First-principles data

r²SCAN gives a (010)-oriented BaCu2P4 surface (space group Fddd, no. 70) (10.0 Å film) a calculated band gap of 0.00 eV.
GGA-PBEsol gives a (11-20)-oriented Ba2PtSi surface (space group R3m, no. 160) (4.3 Å film) a work function of 2.54 eV.
r²SCAN gives Zn substituting for Mn in Ta2CrMn3 (space group R-3m) (16.7% Zn) (remark: doubtful) a density of states within about 0.4 eV of the Fermi level of 0.800 states/eV per atom and a spin polarisation near the Fermi level of 13.78 %.
LDA predicts that a (0001) film of MoRu2 (about 13 Å thick) has a work function of 4.97 eV.